Simulation summary

formula & case & method & remark & result \\
\hline
gas-phase reaction Al(iPr-amd)I2 → Al(CH3)I2 + CH3CH(CH3)NC(CH3)NCHCH3 & iPr-amd: N,N'-diisopropylacetamidinate & ωB97M-V//PBE0-D3(BJ) & not checked against measurements & Δ_rH(298 K) 289.1 kJ mol⁻¹ \\
gas-phase reaction Ru(EtCp)2 → Ru(EtCp) + EtCp & - & CCSD(T)//PBE0-D3(BJ) & not checked against measurements & Δ_rH(298 K) 611.4 kJ mol⁻¹ \\
gas-phase reaction Be(NEt2)2 → BeH(NEt2) + EtN=CHMe & - & r²SCAN-D4//PBE0-D3(BJ) & not checked against measurements & ΔH_rxn at 298 K 171.4 kJ mol⁻¹ \\
gas-phase reaction Cu(Me-amd) + H2O → Cu(OH) + HMe-amd & Me-amd: N,N'-dimethylacetamidinato & CCSD(T)//PBE0-D3(BJ) & not checked against measurements; a large T1 diagnostic & ΔH_rxn at 298 K 60.2 kJ mol⁻¹ \\
gas-phase reaction PH2(SiH3) → PH + SiH4 & - & CCSD(T)//PBE0-D3(BJ) & not checked against measurements & ΔH_rxn at 298 K 227.7 kJ mol⁻¹ \\
gas-phase reaction CH3CH(CH3)NCCH2 → CH3CHCH3 + CH2CN & - & rev-vdW-DF2//PBE0-D3(BJ) & not checked against measurements & Δ_rH(298 K) 231.2 kJ mol⁻¹ \\
gas-phase reaction Al(acac)I2 → Al(CH3C(O)CHC(CH2)O)I2 + H & acac: acetylacetonate & optB88-vdW//PBE0-D3(BJ) & not checked against measurements & Δ_rH(298 K) 375.2 kJ mol⁻¹ \\
gas-phase reaction OCHNCO → HCO + NCO & - & ωB97M-V//PBE0-D3(BJ) & not checked against measurements & Δ_rH(298 K) 389.7 kJ mol⁻¹ \\
gas-phase reaction BH2(nPr) → BH3 + propene & - & r²SCAN-D4//PBE0-D3(BJ) & not checked against measurements & ΔH_rxn at 298 K 136.0 kJ mol⁻¹ \\
gas-phase reaction P(vinyl)3 → PH(vinyl)2 + C2H2 & - & CCSD(T)//PBE0-D3(BJ) & not checked against measurements & ΔH_rxn at 298 K 159.8 kJ mol⁻¹ \\
the gas-phase reaction Al(CH3CH(CH3)O)(CH3)2 → AlH(CH3)2 + CH3C(CH3)O & - & rev-vdW-DF2//PBE0-D3(BJ) & the same calculation in ωB97M-V missed its lab check & Δ_rH(298 K) 177.8 kJ mol⁻¹ \\
the gas-phase silylation NbCl5 + SiH2Cl2 → Nb(SiHCl2)Cl4 + HCl & - & PBE0-D3(BJ)//ωB97X-D3(BJ) & not checked against measurements & Δ_rH(298 K) 82.7 kJ mol⁻¹ \\
MoO2Cl2 + AlH3 → MoH(O)2Cl + AlH2Cl (gas-phase ligand exchange) & - & PW6B95-D3(BJ)//ωB97X-D3(BJ) & not checked against measurements & Δ_rH(298 K) -33.3 kJ mol⁻¹ \\
gas-phase reaction Cu(hfac)2 → Cu(hfac) + hfac & hfac: hexafluoroacetylacetonate & PBE0-D3(BJ) & not checked against measurements & Δ_rH(298 K) 319.4 kJ mol⁻¹; reaction entropy at 298 K and 1 bar 221 J/(mol K) \\
gas-phase reaction (CH3)2NNH2 → CH3NNH2 + CH3 & - & ωB97M(2)//PBE0-D3(BJ) & not checked against measurements & Δ_rH(298 K) 273.3 kJ mol⁻¹ \\
gas-phase reaction SiI3OH → SiI2OH + I & - & PBE0-D3(BJ) & not checked against measurements & Δ_rH(298 K) 280.9 kJ mol⁻¹; reaction entropy at 298 K and 1 bar 145 J/(mol K) \\